Within HSE06, Cu on Ga's site in zinc-blende GaP [F-43m] (charge 0, spin 1, about C3v symmetry, nucleus: P with 4 Ga at 2.36 to 2.38 Å, 5.92 Å from the atom with the most spin, mean of 6 alike) (remark: sensitive to the k-mesh) is found to have a ∫(ρ↑ − ρ↓) dV over the atom's Voronoi cell of 0.039 electrons, an integrated s spin density inside the atomic PAW sphere of 0.002 electrons and a l = 1 component of the spin population in the atom's PAW sphere of 0.025 electrons. the aqueous cleavage of the Si-N bond of SiCl(OH)2-NHSiH3 (a cluster model of nitride with leftover Cl) by HO2⁻ (keeping its O-O bond) (3 extra explicit H2O, [etchant] = 1 M, associative pathway) was studied in PBE0-D3(BJ)/SMD//B3LYP-D4 (remark: this method missed its lab check), where its relative Gibbs energy of the pre-reactive complex (25 °C, separated reactants as zero) equals -30.6 kJ/mol, its Gibbs free energy change at 25 °C from the separated reactants to transition state 1 (Si-O bond-forming step) equals 18.6 kJ/mol, its Gibbs energy change from the separated reactants to the first intermediate (adduct) at 25 °C equals -25.6 kJ/mol, its ΔG(separated reactants → TS2) at 25 °C (H transfer) equals 23.9 kJ/mol, its Gibbs free energy change from the separated reactants to the second intermediate, an adduct, at 25 °C equals -0.6 kJ/mol and its Gibbs energy ΔG of transition state 3 (hydrogen transfer step) with respect to infinitely separated reactants at 25 °C equals 20.9 kJ/mol. an N vacancy with added H near the HfO2/GaN(0001) interface (1.5 Å inside GaN from interface 1, HfO2/GaN on the (0001) Ga face) was studied in HSE06 (remark: one site in one model; the passivant doesn't stay bonded at the defect; its depth differs with its charge), where its total spin magnetic moment (q = +3) equals 1 μ_B, its nearest-neighbor distance of the H atom, to O, charge state +3 equals 1.000 Å, its IAO charge of the H atom, charge state +3 equals 0.38 e and its maximum Hirshfeld spin moment on a single atom (Ga), charge state +3 equals 0.38 μ_B. a shorted capacitor of wurtzite Ga0.67Sc0.33N (0001) between B-ended ZrB2(0001) electrodes (8 cation planes thick, ordered alloy with zigzag chains of the rarer cation, AlB2-type ZrB2 strained to fit the film, abrupt single-domain model) was studied in LDA on r2SCAN+rVV10 geometries (remark: not checked against measurements), where its through-thickness electric field in the film (positive along P, negative against it) equals 4.7 MV/cm.